First-principles data

compound	space group	system	method	remark	top zone-centre optical mode [cm-1]
Ta4Ti5V	P4/mmm, No. 123	-	MACE-MPA-0 (machine-learned potential)	without LO-TO splitting	228
BaGe4O9	P321, No. 150	biaxially strained by -1.6% in the (11-20) plane	r²SCAN	without LO-TO splitting	921